First-principles data

* molybdenum cobalt nickel silicide (Mo₂CoNiSi₈) (space group P2/m, #10): DFT-PBE volume 14.4 Å3/atom
* Al1 As1 B1 N1 (space group P-6m2, #187): PET-MAD-S 1.6+D3(BJ) (machine-learned potential) volume 15.9 Å3/atom